Computed values

1. RuCu5 (#12), (100) slab, 7.7 Å thick film: GGA-PBEsol density of states within about 0.2 eV of the Fermi energy 0.579 states/eV per atom
2. ScPd6Ga2 (C2/m), (010) surface, 9.0 Å film: r²SCAN+SOC (remark: doubtful: it includes the strain energy of another functional's geometry) γ_surf 1.20 J m⁻²